Calculated properties

Si: the Si(001) surface with 1 Cl, 1 Ge and 3 Si added, structure 0ec2cb | PBEsol | energy relative to the initial configuration -0.13 eV
HfO2: monoclinic HfO2 with 1 C and 2 F added, structure 548c15 | PBEsol | energy relative to the initial configuration -0.12 eV